LDA+SOC run on Sn₂VSe₅Te (P3m1) finished: electronic density of states near the Fermi level (within about 0.2 eV) = 0.526 states/eV per atom, largest atomic spin magnetic moment = 1.349 μ_B, maximum absolute site-resolved orbital moment m_orb = 0.037 μ_B
optPBE-vdW run on CaZn (Pnma) finished: electronic density of states near the Fermi level (within about 0.2 eV) = 0.817 states/eV per atom
r2SCAN-L run on Pt5PbGe (P4/mmm) finished: electronic density of states near the Fermi level (within about 0.2 eV) = 0.152 states/eV per atom
PBEsol+SOC run on CrS (P6₃/mmc), biaxial ε∥ = -1.2%, (0001) plane finished: electronic density of states near the Fermi level (within about 0.2 eV) = 0.723 states/eV per atom, largest atomic spin magnetic moment = 2.264 μ_B, maximum absolute site-resolved orbital moment m_orb = 0.020 μ_B [experiment: unstrained CrS (monoclinic, C2/c): ordered moment = 3.4 μB (for Cr, neutron diffraction)]
r2SCAN meta-GGA run on La₂CrIr₃P₄ (P4̄m2) finished: electronic density of states near the Fermi level (within about 0.2 eV) = 0.344 states/eV per atom, spin polarization ratio near the Fermi energy = 6.93 %, largest atomic spin magnetic moment = 3.158 μ_B
LAK run on SrAuAl2Ge (I4mm), at 1.5 GPa finished: electronic density of states near the Fermi level (within about 0.2 eV) = 0.228 states/eV per atom
AM05 run on V4W5 (C2/m) finished: electronic density of states near the Fermi level (within about 0.2 eV) = 0.730 states/eV per atom
r2SCAN meta-GGA run on Y₄BiSb₃ (Cmmm) finished: electronic density of states near the Fermi level (within about 0.2 eV) = 0.112 states/eV per atom
r2SCAN meta-GGA run on Ca₂RuZnO₆ (I4/m) finished: electronic density of states near the Fermi level (within about 0.2 eV) = 0.244 states/eV per atom, spin polarization ratio near the Fermi energy = 100 %, largest atomic spin magnetic moment = 1.210 μ_B
rev-vdW-DF2 run on fluorite-type PtSn₂ finished: electronic density of states near the Fermi level (within about 0.2 eV) = 0.377 states/eV per atom, average vF = 8.735 10⁵ m/s
TM run on Ca2YO3 (P-3m1) finished: electronic density of states near the Fermi level (within about 0.2 eV) = 0.177 states/eV per atom
r2SCAN meta-GGA run on CaIn₂ (R3̄m) finished: electronic density of states near the Fermi level (within about 0.2 eV) = 0.360 states/eV per atom, average vF = 8.182 10⁵ m/s